[HISS] V_O near the a-Al2O3/a-InGaZn4O7 interface, at a depth of 0.2 Å in amorphous Al2O3 from interface 1, with 1 Al, 1 Ga and 2 Zn nearest neighbors (remark: one site in one model; a metastable level in HSE06; a nearby site is lower; a lower state of another sort isn't counted; not converged with the cell's size; a lower structure may be missing; the same calculation in HSE06 missed its lab check): Et − Ev (+2/+1), a-InGaZn4O7 = 3.36 eV
[HSE] an O vacancy with added H near the interface of amorphous HfO2 on amorphous InGaZn4O7, 1.8 Å into the amorphous HfO2 from interface 1 (remark: one site in one model; one charge is only metastable; the passivant doesn't stay bonded at the defect; includes a wider rearrangement of the stack; this method missed its lab check): Et − Ev (+3/+2), a-InGaZn4O7 = 5.61 eV, Et − Ev (+3/+1), a-InGaZn4O7 = 3.42 eV